HSE06 gives an O vacancy near the interface of HfO2/SiO2 on Si(001) (1.7 Å into the amorphous SiO2 from interface 3, the second interface of SiO2 with HfO2, at a site bonded to 2 Si) (remark: one site in one model) a net spin moment (charge state +1) of 1 μB, a shortest distance across the vacancy, Si-Si (charge state +1) of 3.84 Å and a largest Hirshfeld spin of one atom, on Si (charge state +1) of 0.62 μB.
HSE06 gives near-interface N_O plus H in an a-HfO₂/a-InGaZn₄O₇ stack (2.7 Å into the a-InGaZn₄O₇ from interface 1) (remark: one site in one model; the passivant doesn't stay bonded at the defect; its depth differs with its charge) a net spin moment (charge state +6) of 0.00 μB.
HSE06 predicts that interstitial O near the interface of SiO2 on Si(001) (model 2) (0.0 Å into the Si from interface 1, bonded to 2 Si at charge 0) (remark: one site in one model; the defect moves or rebonds away from this site) has a net spin moment (charge state 0) of 0.00 μB, a length of the O atom's shortest bond, to Si (charge state 0) of 1.604 Å and an intrinsic atomic orbital (IAO) charge of the O atom (charge state 0) of -0.92 e.
HSE06 gives an O vacancy with added NH near the interface of amorphous Al₂O₃ on amorphous SiO₂ (1.2 Å into the a-Al₂O₃ from interface 1) (remark: one site in one model; the passivant doesn't stay bonded at the defect) a net spin moment (charge state +3) of 1 μB and a largest Hirshfeld spin of one atom, on N (charge state +3) of 0.62 μB.